Compound, Space group, System, Method, Remark, Result, measured
Ba3 Ge2 O6 Sr1, P-3m1, -, r2SCAN, -, hole mass (harmonic mean over directions) 1.058 m_e, -
CaBF5, Pmn21, -, PBEsol, doubtful, hole mass (harmonic mean over directions) 5.442 m_e, -
C2 Ni1 O6 Pb1, R-3m, pressurized to 5 GPa, PBEsol, -, hole mass (harmonic mean over directions) 2.955 m_e; largest spin moment on one atom 1.588 μB, -
BaZrTi2O7 (barium zirconium titanium oxide), C2, -, HSE06, doubtful, hole mass (harmonic mean over directions) 3.179 m_e, -
Al4 Ge1 O10 Zr1, Amm2, -, r2SCAN, -, hole mass (harmonic mean over directions) 1.370 m_e, -
Ca1 Cd1 O1 S1, P63mc, "+1.5% [0001] uniaxial strain, lateral dimensions fixed", SCAN, -, hole mass (harmonic mean over directions) 0.557 m_e, -
C22H24S2, P-1, pressurized to 2 GPa, rVV10, doubtful, hole mass (harmonic mean over directions) 1.982 m_e, -
wurtzite GaP, P63mc, at 2 GPa, PBEsol, -, hole mass (harmonic mean over directions) 0.270 m_e, "GaP (zincblende, F-43m) at ambient pressure: hole mass = 0.5 m_e (300 K)"
MgMo5S8 (magnesium molybdenum sulfide), F-43m, -, r2SCAN+SOC, doubtful: the gap is so narrow that the bands may be inverted, hole mass (harmonic mean over directions) 1.759 m_e, -
Ba2 Co1 O2 S2 Zn1, P3m1, "+3.6% biaxial strain parallel to (0001), zero out-of-plane strain", PBEsol, -, "hole mass (harmonic mean over directions) 1.694 m_e; largest spin moment on one atom 2.342 μB; energy relative to the unstrained cell 22.40 meV/atom; mean in-plane stress, positive in tension 4.686 GPa", -
C4H24Cl2N8NiO8Se4, P-1, lattice fixed to that of C4H24Cl2N8NiO8S4, HSE06, -, hole mass (harmonic mean over directions) 2.182 m_e; largest spin moment on one atom 1.650 μB, -
C18H14N2S4, P21/c, (100) plane strained biaxially by +1%, rVV10, doubtful, hole mass (harmonic mean over directions) 4.705 m_e, -
CH3N3O2Se, P-1, -, rVV10, doubtful, hole mass (harmonic mean over directions) 3.715 m_e, -
CsRbPb2Br6 (cesium rubidium lead bromide), P4/mmm, -, TASK, -, hole mass (harmonic mean over directions) 0.219 m_e, -
C1 O2, Pnma, -, LDA, -, hole mass (harmonic mean over directions) 4.197 m_e, -
B1 Be2 H1 O3, R-3c, -, LDA, -, hole mass (harmonic mean over directions) 1.408 m_e, -